First-principles data

According to DFT-LDA, the (001) facet of Ag2Pd [I4/mmm, No. 139] (5.9 Å thick film) has an electronic density of states near the Fermi level (within about 0.2 eV) of 0.369 states/eV per atom.

At the r2SCAN meta-GGA level, Ta3Mo [Fm-3m] shows an electronic density of states near the Fermi level (within about 0.2 eV) of 1.041 states/eV per atom and a mean Fermi velocity ⟨vF⟩ of 6.209 10⁵ m/s.

At the HSEsol level, Ga2Ca3Ge2 [Immm, No. 71] shows an electronic density of states near the Fermi level (within about 0.2 eV) of 0.208 states/eV per atom.

According to HSE06 hybrid DFT, YWO4 [Cmmm] has an electronic density of states near the Fermi level (within about 0.2 eV) of 0.348 states/eV per atom.

At the r2SCAN-L level, Ti5Sb [Cmmm, No. 65] shows an electronic density of states near the Fermi level (within about 0.2 eV) of 1.152 states/eV per atom.

According to HISS, the (001) facet of Mg2Si [Pnma, No. 62] (16.0 Å thick film) has an electronic density of states near the Fermi level (within about 0.2 eV) of 0.086 states/eV per atom.

At the DFT (PBEsol) level, the (10-11) surface of UHg2 [P6/mmm] (9.8 Å film) shows an electronic density of states near the Fermi level (within about 0.2 eV) of 1.983 states/eV per atom, a spin polarization near the Fermi level of 43.65 % and a largest on-site spin moment of 1.280 μ_B.

At the DFT (PBEsol) level, the (101) facet of Zn2La3Sr [P4/mmm, No. 123] (7.2 Å thick film) (remark: doubtful) shows an electronic density of states near the Fermi level (within about 0.2 eV) of 1.548 states/eV per atom.

At the r2SCAN meta-GGA level, the (311) facet of L1₂-ordered AgPd3 (10.6 Å thick film) shows an electronic density of states near the Fermi level (within about 0.2 eV) of 1.105 states/eV per atom.

According to DFT (PBEsol), the (100) facet of NiSrGe3 [I4mm, No. 107] (6.5 Å thick film) (remark: doubtful) has an electronic density of states near the Fermi level (within about 0.2 eV) of 0.496 states/eV per atom.

At the DFT (PBEsol) level, the (100) surface of Sc5GeSe5 [C2/m] (5.7 Å film) shows an electronic density of states near the Fermi level (within about 0.2 eV) of 0.432 states/eV per atom.

According to DFT (PBEsol), the (110) facet of Cu4AuY5 [P4/mmm, No. 123] (9.8 Å thick film) has an electronic density of states near the Fermi level (within about 0.2 eV) of 0.852 states/eV per atom.

At the DFT (PBEsol) level, a (110) film of FeSi (with a thickness of about 14 Å) shows an electronic density of states near the Fermi level (within about 0.2 eV) of 0.401 states/eV per atom.

According to HISS, the (100) facet of FeScSi [I4/mmm, No. 139] (3.8 Å thick film) has an electronic density of states near the Fermi level (within about 0.2 eV) of 0.301 states/eV per atom, a spin polarization near the Fermi level of -22.16 % and a largest on-site spin moment of 3.021 μ_B.

According to HSE12s, the (11-20) facet of NiRu3Mo2 [P3m1, No. 156] (8.1 Å thick film) has an electronic density of states near the Fermi level (within about 0.2 eV) of 0.770 states/eV per atom.

At the r2SCAN meta-GGA level, the (101) surface of AuAg4 [I4/mmm] (8.5 Å film) shows an electronic density of states near the Fermi level (within about 0.2 eV) of 0.291 states/eV per atom.

According to HSE06 hybrid DFT, Pd2RhV2 [I4/mmm, No. 139] has an electronic density of states near the Fermi level (within about 0.2 eV) of 0.513 states/eV per atom.

According to r2SCAN meta-GGA, the (100) facet of Ir8Mg [I4/mmm, No. 139] (8.2 Å thick film) has an electronic density of states near the Fermi level (within about 0.2 eV) of 1.188 states/eV per atom.

At the DFT (PBEsol) level, NiHf2Ge2 [C2/m, No. 12] shows an electronic density of states near the Fermi level (within about 0.2 eV) of 0.503 states/eV per atom.

According to DFT (PBEsol), Co2IrHf2 [P4/mbm, No. 127] has an electronic density of states near the Fermi level (within about 0.2 eV) of 0.841 states/eV per atom.

At the DFT (PBEsol) level, the (010) facet of PdMnTe4 [C2/m, No. 12] (6.0 Å thick film) shows an electronic density of states near the Fermi level (within about 0.2 eV) of 0.585 states/eV per atom, a spin polarization near the Fermi level of -1.71 % and a largest on-site spin moment of 3.832 μ_B.

At the r2SCAN meta-GGA level, the (110) facet of CuPdV3 [I4mm, No. 107] (4.2 Å thick film) shows an electronic density of states near the Fermi level (within about 0.2 eV) of 0.998 states/eV per atom.

According to HSEsol, a sheet of VHfS2Se2 [Cm, No. 8] (2-layer slab) has an electronic density of states near the Fermi level (within about 0.2 eV) of 0.143 states/eV per atom, a spin polarization near the Fermi level of 41.97 % and a largest on-site spin moment of 1.437 μ_B.

At the DFT (PBEsol) level, the (010) surface of IrPdSi2 [Pmc21] (6.1 Å film) shows an electronic density of states near the Fermi level (within about 0.2 eV) of 0.315 states/eV per atom.

According to BEEF-vdW, a (110) film of MoV2 (ca. 11 Å thick, outermost vanadium exchanged for germanium) has an electronic density of states near the Fermi level (within about 0.2 eV) of 0.770 states/eV per atom.

At the HSEsol level, Al2Au7Mg [I4/mmm, No. 139] shows an electronic density of states near the Fermi level (within about 0.2 eV) of 0.251 states/eV per atom.

According to DFT (PBEsol), the (110) surface of Pt3AgGa2 [P4/mmm] (4.0 Å film) has an electronic density of states near the Fermi level (within about 0.2 eV) of 0.362 states/eV per atom.

According to r2SCAN meta-GGA, the (11-20) facet of MoWTa2C4 [P3m1, No. 156] (7.4 Å thick film) has an electronic density of states near the Fermi level (within about 0.2 eV) of 0.499 states/eV per atom.

At the HSE03 level, the (11-20) facet of AgAu2RhSc4 [R-3m, No. 166] (7.1 Å thick film) shows an electronic density of states near the Fermi level (within about 0.2 eV) of 0.599 states/eV per atom.

According to AM05, the (100) facet of Ga2SbS4 [I4/m, No. 87] (10.8 Å thick film) has an electronic density of states near the Fermi level (within about 0.2 eV) of 0.651 states/eV per atom.

According to DFT-LDA, the (110) facet of CoIr4 [I4/m, No. 87] (8.4 Å thick film) has an electronic density of states near the Fermi level (within about 0.2 eV) of 1.432 states/eV per atom, a spin polarization near the Fermi level of -17.32 % and a largest on-site spin moment of 1.067 μ_B.

According to HISS, the (11-20) surface of Co2AgAl [P-6m2] (6.7 Å film) has an electronic density of states near the Fermi level (within about 0.2 eV) of 0.217 states/eV per atom, a spin polarization near the Fermi level of -0.57 % and a largest on-site spin moment of 1.980 μ_B.